First-principles data

AuP10 (-111) surface (P-1), Au2P termination above 2 P by r2SCAN+rVV10 => half the trace of the surface stress tensor (tensile positive) 0.1 N/m
HfS3 (hafnium trisulfide) (Cmcm), oxygen substituting for sulfur (OS), Wyckoff position 4c at (0, 0.72, 0.25) by r2SCAN+rVV10 with HSE06 band edges => luminescence band width at 300 K for capture of a hole by the defect with charge -2 0.43 eV
Al4C2SeS (I-4), Al vacancy, in the growth that favours it most by r2SCAN with HSE06 band edges => midgap formation energy 4.69 eV
Li5AlO4 (pentalithium aluminate) (Pbca), iron substituting for lithium (FeLi), Wyckoff position 8c at (0.17, 0.62, 0.61) by r2SCAN with HSE06 band edges => luminescence band width at 300 K for capture of a hole by the defect with charge 0 0.78 eV
ZrSiO4 (zirconium silicate) (I4_1/amd), yttrium-aluminum pair (YZr–AlSi) by HSE06 (remark: the host may rearrange around Al_Si–Y_Zr(+1)) => association energy (energy released on pairing) for p-type limit, EF = Ev 0.11 eV
KRh2P2 (101) surface (I4/mmm), half a layer of K termination above Rh by r2SCAN => surface formation energy 0.97 J/m2
Sr2CuO2Br (R-3m), self-trapped hole (STH) by r2SCAN => self-trapping energy EST 0.50 eV, Et − Ev 1.11 eV, lattice distortion energy 0.61 eV, migration barrier 0.14 eV
zincospiroffite (Zn2Te3O8), vacancy on the oxygen sublattice (VO), 8f site at (0.08, 0.09, 0.35) by r2SCAN with HSE06 band edges (remark: further charges may be stable) => zero-phonon line for hole capture in charge state +1 2.39 eV, dFC (hole capture, initial charge state +1) 2.09 eV, mean energy of the phonons coupled to hole capture by a centre of charge +1 24 meV, lower bound on the HR factor for hole capture at charge +1 87.5, classical activation energy for non-radiative capture of a hole by the defect with charge +1 0.01 eV